{"formula": "amorphous Ta39La33Hf28 oxide", "xc": "r2SCAN+rVV10", "remark": "a learned potential made the glass; this method failed its lab check; its conductivities tend to be low", "Allen-Feldman thermal conductivity at 600 K [W/m-K]": 0.803}
{"formula": "amorphous Hf18.5Al12.3La5.4O63.7", "xc": "r2SCAN+rVV10", "remark": "a learned potential made the glass; this method failed its lab check; its conductivities tend to be low", "Allen-Feldman thermal conductivity at 100 K [W/m-K]": 0.364, "Allen-Feldman thermal conductivity at 150 K [W/m-K]": 0.519, "Allen-Feldman thermal conductivity at 200 K [W/m-K]": 0.640, "Allen-Feldman thermal conductivity at 250 K [W/m-K]": 0.731, "Allen-Feldman thermal conductivity at 400 K [W/m-K]": 0.881, "Allen-Feldman thermal conductivity at 500 K [W/m-K]": 0.928}
{"formula": "amorphous boron-carbon-nitrogen (55 at.% B, 33 at.% C and 12 at.% N, density 3.109 g/cm³)", "xc": "r2SCAN+rVV10", "remark": "a learned potential made the glass; the glass is under strong stress; this method failed its lab check; its conductivities tend to be low", "Allen-Feldman thermal conductivity at 600 K [W/m-K]": 3.17}
{"formula": "amorphous Si36.9Sr1.9O31.8N29.3", "xc": "r2SCAN+rVV10", "remark": "a learned potential made the glass; this method failed its lab check; its conductivities tend to be low", "Allen-Feldman thermal conductivity at 600 K [W/m-K]": 1.32}
{"formula": "amorphous indium-gallium-tellurium (8 at.% In, 5 at.% Ga and 87 at.% Te)", "xc": "r2SCAN+rVV10", "remark": "a learned potential made the glass; this method failed its lab check; its conductivities tend to be low", "Allen-Feldman thermal conductivity at 600 K [W/m-K]": 0.133}
{"formula": "amorphous germanium-antimony-selenium (7 at.% Ge, 31 at.% Sb and 62 at.% Se)", "xc": "r2SCAN+rVV10", "remark": "a learned potential made the glass; this method failed its lab check; its conductivities tend to be low", "Allen-Feldman thermal conductivity at 100 K [W/m-K]": 0.147, "Allen-Feldman thermal conductivity at 150 K [W/m-K]": 0.156, "Allen-Feldman thermal conductivity at 200 K [W/m-K]": 0.160, "Allen-Feldman thermal conductivity at 250 K [W/m-K]": 0.162, "Allen-Feldman thermal conductivity at 400 K [W/m-K]": 0.164, "Allen-Feldman thermal conductivity at 500 K [W/m-K]": 0.165}
{"formula": "amorphous Zr16.7Ta12.6Lu2.2O68.4", "xc": "r2SCAN+rVV10", "remark": "a learned potential made the glass; this method failed its lab check; its conductivities tend to be low", "Allen-Feldman thermal conductivity at 600 K [W/m-K]": 0.983}
{"formula": "amorphous Al29.4Mg10.1La2.5O58", "xc": "r2SCAN+rVV10", "remark": "a learned potential made the glass; this method failed its lab check; its conductivities tend to be low", "Allen-Feldman thermal conductivity at 100 K [W/m-K]": 0.520, "Allen-Feldman thermal conductivity at 150 K [W/m-K]": 0.820, "Allen-Feldman thermal conductivity at 200 K [W/m-K]": 1.05, "Allen-Feldman thermal conductivity at 250 K [W/m-K]": 1.21, "Allen-Feldman thermal conductivity at 400 K [W/m-K]": 1.49, "Allen-Feldman thermal conductivity at 500 K [W/m-K]": 1.57}